Simulation summary

2H-SnS2 in P-3m1 by PBEsol+D3(BJ) → calculated E_g 0.68 eV; vs expt.: band gap = 2.2 eV (2H, indirect)
TaNbP2 in Pc, +3% biaxial strain in the (001) plane by GGA-PBEsol → distance from phosphorus to the furthest atom in its first coordination sphere 2.574 Å, perpendicular strain ε_⊥ along the (001) normal -2.578 %
Sr2FeTeO6 in I4/m, No. 87 by PW91+U → max. atomic spin moment m_s 4.092 Bohr magnetons
SnC5 in P3m1, No. 156 by GGA-PBEsol → DOS within ~0.2 eV of E_F 0.157 states/eV per atom
NaNbS2 in P63/mmc, -1.5% biaxial strain in the (0001) plane by GGA-PBE → perpendicular strain ε_⊥ along the (0001) normal 0.904 %
Cs2O in R-3m, No. 166, uniaxial [1-100] strain of -1.5% by GGA-PBE → calculated E_g 0.55 eV; vs expt.: Cs2O (R-3m): band gap = 2.1 eV (n-type, approximate)
ScBi2FeO6 in R3, No. 146 by SCAN (remark: doubtful: it includes the strain energy of another functional's geometry) → formation energy from the elements -2.00 eV per atom
Ta2NbSi6 in C222, No. 21 by GGA-PBE → formation energy from the elements -0.51 eV per atom
GeZrO3 in Pm-3m by RPBE → bulk elastic modulus 157 GPa
Cs4BiNbBr12 in R-3m, No. 166 by PET-OMat-S (machine-learned potential) → C44 2.30 GPa, VRH Poisson's ratio 0.254, polycrystalline longitudinal sound velocity 1.424 km/s, isotropic aggregate V_S 0.818 km/s, Debye temperature Θ_D from the average sound velocity 77.85 K
Ru3WO8 in R-3, No. 148, (0001) plane strained biaxially by +2.4%, remaining dimensions unchanged by GGA-PBEsol → calculated E_g 0.00 eV
AuIn in P3m1, No. 156 by GGA-PBE → DOS within ~0.2 eV of E_F 0.377 states/eV per atom, average Fermi velocity 8.989 10⁵ m/s